PET-OMat-S (machine-learned potential) predicts that Ru$_5$NbC$_4$ [P4/mmm, #123] (remark: without LO-TO splitting) has a highest-frequency Γ mode without LO–TO splitting of 527 cm-1.
SevenNet-l3i5 (machine-learned potential) predicts that Cu$_6$AgCo [P2/m, #10] (remark: without LO-TO splitting) has a highest-frequency Γ mode without LO–TO splitting of 266 cm-1.
SevenNet-l3i5 (machine-learned potential) predicts that PdRhCoY$_4$ [P2/m, #10] (remark: without LO-TO splitting) has a highest-frequency Γ mode without LO–TO splitting of 180 cm-1.
GFN1-xTB (tight binding) gives Mo$_2$WZrS$_8$ [P-6m2, #187] (remark: doubtful: it relaxed to a cell whose proportions differ from the given one's by over 8%; without LO-TO splitting) a highest-frequency Γ mode without LO–TO splitting of 417 cm-1.
MACE-MPA-0 (machine-learned potential) gives Sn$_2$CuAuNi$_8$ [P3m1, #156] (remark: without LO-TO splitting) a highest-frequency Γ mode without LO–TO splitting of 212 cm-1.
MACE-MPA-0 (machine-learned potential) gives Nb2Co2SiGe [P-4m2] (remark: without LO-TO splitting) a highest-frequency Γ mode without LO–TO splitting of 289 cm-1.
PET-OMAD-S (machine-learned potential) predicts that Ga$_3$InN$_3$Sb [P3m1, #156] (remark: without LO-TO splitting) has a highest-frequency Γ mode without LO–TO splitting of 629 cm-1.
PBEsol predicts that Mn$_4$Si$_7$ [P-4c2, #116] (uniaxially strained by +1.6% along [001], zero transverse strain) (remark: without LO-TO splitting) has a highest-frequency Γ mode without LO–TO splitting of 531 cm-1.
vdW-DF2 gives ZrNAt [Pmmn] (remark: without LO-TO splitting) a highest-frequency Γ mode without LO–TO splitting of 574 cm-1.
SevenNet-0+D3(BJ) (machine-learned potential) predicts that C$_{42}$F$_{28}$ [P-1, #2] (remark: doubtful: it relaxed to a cell whose proportions differ from the given one's by over 8%; without LO-TO splitting) has a highest-frequency Γ mode without LO–TO splitting of 1601 cm-1.
r²SCAN+D3(BJ) gives C$_4$H$_6$O$_2$Se$_2$ [P-1, #2] (constrained to the C$_4$H$_6$O$_2$S$_2$ lattice) (remark: without LO-TO splitting) a highest-frequency Γ mode without LO–TO splitting of 3174 cm-1.
SevenNet-l3i5 (machine-learned potential) predicts that B2 PuSe (remark: without LO-TO splitting) has a highest-frequency Γ mode without LO–TO splitting of 102 cm-1.
PET-MAD-S 1.6 (machine-learned potential) predicts that AuBGeS4 [I-4] (remark: without LO-TO splitting) has a highest-frequency Γ mode without LO–TO splitting of 625 cm-1.
PBEsol gives La3Au3Sb2AsH3 [R3] (remark: without LO-TO splitting) a highest-frequency Γ mode without LO–TO splitting of 1281 cm-1.
MACE-MPA-0 (machine-learned potential) gives YAuZn4 [F-43m] (remark: without LO-TO splitting) a highest-frequency Γ mode without LO–TO splitting of 211 cm-1.
HSE06 predicts that MoV$_3$N$_2$ [P3m1, #156] (remark: without LO-TO splitting) has a highest-frequency Γ mode without LO–TO splitting of 605 cm-1.